Q: What does r²SCAN give for Sc2O3 (R-3c, rhombohedral) (at 600 K)?
A: The lattice thermal conductivity within one 100 nm grain (a) is 5.6 W/(m K), the lattice thermal conductivity within one 100 nm grain (b) is 5.6 W/(m K) and the lattice thermal conductivity within one 100 nm grain (c) is 5.2 W/(m K).